Within HSE06 hybrid DFT, Be3ZnS3Te in Pm is found to have a calculated bandgap energy of 2.1 eV.